Within HSE, InCaCsBr2Cl4 (space group C2) is found to have a calculated lowest direct bandgap of 4.696 eV.

K4SeTe (space group R-3m) (keeping the Rb4SeTe lattice) was studied in HSE, where its calculated lowest direct bandgap equals 2.464 eV.

Within PBE0, PtPd2Cs2Se4 (space group Fmmm) ((010)-plane biaxial strain: +1.5%) is found to have a calculated lowest direct bandgap of 2.812 eV.

Within HISS, MnSiO3 (space group R-3) ((0001)-plane biaxial strain: +0.8%) is found to have a calculated lowest direct bandgap of 6.710 eV, a maximum site-projected spin moment of 4.360 μ_B, a total energy per atom referenced to zero strain of 1.970 meV atom⁻¹ and an average in-plane stress (tensile positive) of 4.181 GPa.

FeSbS (space group P21/c) was studied in GGA-PBEsol, where its calculated lowest direct bandgap equals 0.671 eV.

Al3GaAs3Sb (space group Cm) was studied in HSE, where its calculated lowest direct bandgap equals 1.706 eV.

Within GGA-PBEsol, AuYSr2O6 (space group Fm-3m) is found to have a calculated lowest direct bandgap of 2.007 eV.

Within GW (G0W0@r2SCAN), Mg2Cd3S5 (space group R-3m) is found to have a calculated lowest direct bandgap of 2.186 eV.

Within r2SCAN0, In4CaSrO8 (space group F-43m) (keeping the SrCaSc4O8 lattice) is found to have a calculated lowest direct bandgap of 4.870 eV.

Ga4Pb3CdO10 (space group P1) was studied in r²SCAN, where its calculated lowest direct bandgap equals 2.894 eV.

YbCs2Cl4 (space group I4/mmm) was studied in DD-RSH-CAM+SOC, where its calculated lowest direct bandgap equals 6.701 eV.

Within HSE, Sn5Se7 (space group C2/m) (remark: doubtful) is found to have a calculated lowest direct bandgap of 0.431 eV.

Within DFT-LDA, BiLi2Rb4Sb (space group Amm2) ([001] axis strained uniaxially by -1.5%) is found to have a calculated lowest direct bandgap of 0.594 eV.

Within HSE, Bi2O2S (space group P-3m1) (+2% biaxial strain in the (0001) plane) is found to have a calculated lowest direct bandgap of 2.735 eV, a total energy per atom referenced to zero strain of 6.591 meV atom⁻¹ and an average in-plane stress (tensile positive) of 2.792 GPa.

Al2SeS (space group P3m1) was studied in HSE06+D3, where its calculated lowest direct bandgap equals 3.243 eV.

ThLi2Br6 (space group P-31m) was studied in DD-RSH-CAM, where its calculated lowest direct bandgap equals 6.705 eV.